Nb2Hf2C2PN in I4/mmm; PBEsol (remark: doubtful: the cell and its end members may not have kept one structure); energy of mixing ΔE_mix (reference states: HfNbCN and HfNbCP, both in space group P4/mmm) 56.90 meV atom⁻¹